Calculations on CdIn₂SnP₄ (I4̄) (temperature: 300) with r2SCAN+rVV10 yield a lattice thermal conductivity in its best direction at 300 K by the Boltzmann equation in r2SCAN of 25.33 W/(m K), a mean lattice thermal conductivity with one isotope of each element at 300 K by the Boltzmann equation in r2SCAN of 25.82 W/(m K), a share of the heat-carrying phonons' scattering that is by four-phonon collisions at 300 K by the Boltzmann equation in r2SCAN of 20.8 %, a free path beyond which half of the heat is carried at 300 K by the Boltzmann equation in r2SCAN of 394.5 nm, a lattice thermal conductivity along a at 300 K by the Boltzmann equation in r2SCAN of 25.33 W/(m K) and a lattice thermal conductivity along b at 300 K by the Boltzmann equation in r2SCAN of 25.33 W/(m K).

With r2SCAN, we obtain for AgCu₂Sc₃Se₆ (P31m) (temperature: 300) a lattice thermal conductivity in its best direction at 300 K by the Boltzmann equation in r2SCAN of 0.95 W/(m K), a mean lattice thermal conductivity with one isotope of each element at 300 K by the Boltzmann equation in r2SCAN of 0.87 W/(m K), a share of the heat-carrying phonons' scattering that is by four-phonon collisions at 300 K by the Boltzmann equation in r2SCAN of 14.0 %, a free path beyond which half of the heat is carried at 300 K by the Boltzmann equation in r2SCAN of 22.2 nm, a lattice thermal conductivity along a at 300 K by the Boltzmann equation in r2SCAN of 0.95 W/(m K) and a lattice thermal conductivity along b at 300 K by the Boltzmann equation in r2SCAN of 0.95 W/(m K).

Calculations on VIrGe (F4̄3m) (temperature: 300, grain: 20) with r2SCAN+rVV10 yield a lattice thermal conductivity in its best direction at 300 K by the Boltzmann equation in r2SCAN of 35.23 W/(m K), a mean lattice thermal conductivity with one isotope of each element at 300 K by the Boltzmann equation in r2SCAN of 36.11 W/(m K), a share of the heat-carrying phonons' scattering that is by four-phonon collisions at 300 K by the Boltzmann equation in r2SCAN of 3.3 %, a free path beyond which half of the heat is carried at 300 K by the Boltzmann equation in r2SCAN of 111.4 nm, a lattice thermal conductivity along a at 300 K by the Boltzmann equation in r2SCAN of 35.23 W/(m K) and a lattice thermal conductivity along b at 300 K by the Boltzmann equation in r2SCAN of 35.23 W/(m K).

Calculations on ZnO (P6₃mc) with r2SCAN yield a lattice thermal conductivity in its best direction at 300 K by the Boltzmann equation in r2SCAN of 37.39 W/(m K) and a ratio of the lattice thermal conductivity to the linear expansion at 300 K in r2SCAN of 9.68 MW/m.

Calculations on wurtzite MgSe (P6₃mc) (temperature: 300) with r2SCAN+rVV10 yield a lattice thermal conductivity in its best direction at 300 K by the Boltzmann equation in r2SCAN of 26.20 W/(m K), a mean lattice thermal conductivity with one isotope of each element at 300 K by the Boltzmann equation in r2SCAN of 25.70 W/(m K), a share of the heat-carrying phonons' scattering that is by four-phonon collisions at 300 K by the Boltzmann equation in r2SCAN of 19.2 %, a free path beyond which half of the heat is carried at 300 K by the Boltzmann equation in r2SCAN of 81.9 nm, a lattice thermal conductivity along a at 300 K by the Boltzmann equation in r2SCAN of 22.12 W/(m K) and a lattice thermal conductivity along b at 300 K by the Boltzmann equation in r2SCAN of 22.12 W/(m K).

Calculations on CuCdGe₃As₅ (P1) (temperature: 300) with r2SCAN+rVV10 (remark: without scattering by electrons) yield a lattice thermal conductivity in its best direction at 300 K by the Boltzmann equation in r2SCAN of 8.27 W/(m K), a mean lattice thermal conductivity with one isotope of each element at 300 K by the Boltzmann equation in r2SCAN of 8.06 W/(m K), a lattice thermal conductivity along a at 300 K by the Boltzmann equation in r2SCAN of 8.12 W/(m K), a lattice thermal conductivity along b at 300 K by the Boltzmann equation in r2SCAN of 7.92 W/(m K) and a lattice thermal conductivity along c at 300 K by the Boltzmann equation in r2SCAN of 7.93 W/(m K).

With r2SCAN, we obtain for NbBO4 (I41/amd) (temperature: 300) a lattice thermal conductivity in its best direction at 300 K by the Boltzmann equation in r2SCAN of 46.19 W/(m K), a mean lattice thermal conductivity with one isotope of each element at 300 K by the Boltzmann equation in r2SCAN of 38.61 W/(m K), a share of the heat-carrying phonons' scattering that is by four-phonon collisions at 300 K by the Boltzmann equation in r2SCAN of 2.3 %, a free path beyond which half of the heat is carried at 300 K by the Boltzmann equation in r2SCAN of 108.8 nm, a lattice thermal conductivity along a at 300 K by the Boltzmann equation in r2SCAN of 34.56 W/(m K) and a lattice thermal conductivity along b at 300 K by the Boltzmann equation in r2SCAN of 34.56 W/(m K).

With r2SCAN, we obtain for CsSiAsTe (P63mc) (temperature: 300) a lattice thermal conductivity in its best direction at 300 K by the Boltzmann equation in r2SCAN of 1.84 W/(m K), a mean lattice thermal conductivity with one isotope of each element at 300 K by the Boltzmann equation in r2SCAN of 0.89 W/(m K), a share of the heat-carrying phonons' scattering that is by four-phonon collisions at 300 K by the Boltzmann equation in r2SCAN of 11.0 %, a free path beyond which half of the heat is carried at 300 K by the Boltzmann equation in r2SCAN of 10.1 nm, a lattice thermal conductivity along a at 300 K by the Boltzmann equation in r2SCAN of 0.34 W/(m K) and a lattice thermal conductivity along b at 300 K by the Boltzmann equation in r2SCAN of 0.34 W/(m K).